Calculated properties

copper antimony diselenide [Pm, no. 6]
functional: r2SCAN+rVV10
fraction of incident sunlight absorbed by an opaque specimen: 57 %
T_vis of a 10 nm film: 31 %
width of the hyperbolic region: 0.00 eV
absorptive part ε_2 of the interband dielectric function averaged from 800 to 2500 nm: 13

Au2 Bi1 Sb1 Sr2 [P-6m2, no. 187]
functional: r2SCAN+rVV10
fraction of incident sunlight absorbed by an opaque specimen: 54 %
T_vis of a 10 nm film: 18 %
width of the hyperbolic region: 0.00 eV
absorptive part ε_2 of the interband dielectric function averaged from 800 to 2500 nm: 8.9

Cu2 Se3 Si1 [Imm2, no. 44]
functional: DFT-r2SCAN
fraction of incident sunlight absorbed by an opaque specimen: 71 %
T_vis of a 10 nm film: 57 %
width of the hyperbolic region: 0.00 eV
absorptive part ε_2 of the interband dielectric function averaged from 800 to 2500 nm: 4.1

Cl1 Ge2 La3 [Immm, no. 71]
functional: DFT-r2SCAN
fraction of incident sunlight absorbed by an opaque specimen: 61 %
T_vis of a 10 nm film: 40 %
width of the hyperbolic region: 0.00 eV
absorptive part ε_2 of the interband dielectric function averaged from 800 to 2500 nm: 17

chromium dioxide [Pnma, no. 62]
functional: r2SCAN+U
fraction of incident sunlight absorbed by an opaque specimen: 70 %
T_vis of a 10 nm film: 82 %
width of the hyperbolic region: 0.00 eV
absorptive part ε_2 of the interband dielectric function averaged from 800 to 2500 nm: 14

C2 La2 Te1 [C2/c, no. 15]
functional: DFT-r2SCAN
fraction of incident sunlight absorbed by an opaque specimen: 58 %
T_vis of a 10 nm film: 54 %
width of the hyperbolic region: 0.74 eV
absorptive part ε_2 of the interband dielectric function averaged from 800 to 2500 nm: 20

carbon [Fmmm, no. 69]
functional: r2SCAN+rVV10
fraction of incident sunlight absorbed by an opaque specimen: 73 %
T_vis of a 10 nm film: 57 %
width of the hyperbolic region: 0.00 eV
absorptive part ε_2 of the interband dielectric function averaged from 800 to 2500 nm: 10

As7 Cu9 La2 Mn3 [P-6, no. 174]
functional: DFT-r2SCAN
fraction of incident sunlight absorbed by an opaque specimen: 50 %
T_vis of a 10 nm film: 19 %
width of the hyperbolic region: 0.00 eV
absorptive part ε_2 of the interband dielectric function averaged from 800 to 2500 nm: 15

Nb1 Se4 V1 [P-6m2, no. 187]
functional: r2SCAN+rVV10
fraction of incident sunlight absorbed by an opaque specimen: 64 %
T_vis of a 10 nm film: 43 %
width of the hyperbolic region: 0.00 eV
absorptive part ε_2 of the interband dielectric function averaged from 800 to 2500 nm: 5.0

Se2 Sn3 Te1 [Immm, no. 71]
functional: r2SCAN+rVV10
fraction of incident sunlight absorbed by an opaque specimen: 37 %
T_vis of a 10 nm film: 9 %
width of the hyperbolic region: 0.00 eV
absorptive part ε_2 of the interband dielectric function averaged from 800 to 2500 nm: 30

Co1 La1 Ni1 [P-6m2, no. 187]
functional: DFT-r2SCAN
fraction of incident sunlight absorbed by an opaque specimen: 40 %
T_vis of a 10 nm film: 17 %
width of the hyperbolic region: 0.00 eV
absorptive part ε_2 of the interband dielectric function averaged from 800 to 2500 nm: 46

As2 S1 Te1 Zr2 [Imm2, no. 44]
functional: DFT-r2SCAN
fraction of incident sunlight absorbed by an opaque specimen: 53 %
T_vis of a 10 nm film: 31 %
width of the hyperbolic region: 0.00 eV
absorptive part ε_2 of the interband dielectric function averaged from 800 to 2500 nm: 21

C1 Cr3 Ta3 [Fd-3m, no. 227]
functional: DFT-r2SCAN
fraction of incident sunlight absorbed by an opaque specimen: 39 %
T_vis of a 10 nm film: 13 %
absorptive part ε_2 of the interband dielectric function averaged from 800 to 2500 nm: 58

Na1 O2 Ru1 [C2/m, no. 12]
functional: DFT-r2SCAN
fraction of incident sunlight absorbed by an opaque specimen: 74 %
T_vis of a 10 nm film: 92 %
width of the hyperbolic region: 0.23 eV
absorptive part ε_2 of the interband dielectric function averaged from 800 to 2500 nm: 8.9

Ba3 O9 Ru2 Yb1 [P63/mmc, no. 194]
functional: DFT-r2SCAN
fraction of incident sunlight absorbed by an opaque specimen: 79 %
T_vis of a 10 nm film: 77 %
width of the hyperbolic region: 0.00 eV
absorptive part ε_2 of the interband dielectric function averaged from 800 to 2500 nm: 2.7

Rh2 Se3 [P-31c, no. 163]
functional: DFT-r2SCAN
fraction of incident sunlight absorbed by an opaque specimen: 50 %
T_vis of a 10 nm film: 27 %
width of the hyperbolic region: 0.00 eV
absorptive part ε_2 of the interband dielectric function averaged from 800 to 2500 nm: 28

Ba2 Ge1 Zn1 [P21/m, no. 11]
functional: DFT-r2SCAN
fraction of incident sunlight absorbed by an opaque specimen: 56 %
T_vis of a 10 nm film: 35 %
width of the hyperbolic region: 0.00 eV
absorptive part ε_2 of the interband dielectric function averaged from 800 to 2500 nm: 17

NaLuPd6O8 [Pm-3]
functional: DFT-r2SCAN
fraction of incident sunlight absorbed by an opaque specimen: 63 %
T_vis of a 10 nm film: 47 %
absorptive part ε_2 of the interband dielectric function averaged from 800 to 2500 nm: 9.5

Ba2SnN2 [Cmce]
functional: DFT-r2SCAN
fraction of incident sunlight absorbed by an opaque specimen: 71 %
T_vis of a 10 nm film: 60 %
width of the hyperbolic region: 0.66 eV
absorptive part ε_2 of the interband dielectric function averaged from 800 to 2500 nm: 2.4

La2 Si1 Te1 [P63/mmc, no. 194]
functional: r2SCAN+rVV10
fraction of incident sunlight absorbed by an opaque specimen: 64 %
T_vis of a 10 nm film: 52 %
width of the hyperbolic region: 0.00 eV
absorptive part ε_2 of the interband dielectric function averaged from 800 to 2500 nm: 11

MgMnB4 [Cmmm]
functional: DFT-r2SCAN
fraction of incident sunlight absorbed by an opaque specimen: 53 %
T_vis of a 10 nm film: 22 %
width of the hyperbolic region: 0.00 eV
absorptive part ε_2 of the interband dielectric function averaged from 800 to 2500 nm: 14

Ir3 Sn7 [Im-3m, no. 229]
functional: DFT-r2SCAN
fraction of incident sunlight absorbed by an opaque specimen: 47 %
T_vis of a 10 nm film: 16 %
absorptive part ε_2 of the interband dielectric function averaged from 800 to 2500 nm: 21

Au1 Ba1 Bi1 [P63/mmc, no. 194]
functional: r2SCAN+rVV10
fraction of incident sunlight absorbed by an opaque specimen: 55 %
T_vis of a 10 nm film: 24 %
width of the hyperbolic region: 0.00 eV
absorptive part ε_2 of the interband dielectric function averaged from 800 to 2500 nm: 9.6

Au1 Ge1 Ho1 [P63mc, no. 186]
functional: DFT-r2SCAN
fraction of incident sunlight absorbed by an opaque specimen: 47 %
T_vis of a 10 nm film: 11 %
width of the hyperbolic region: 0.00 eV
absorptive part ε_2 of the interband dielectric function averaged from 800 to 2500 nm: 14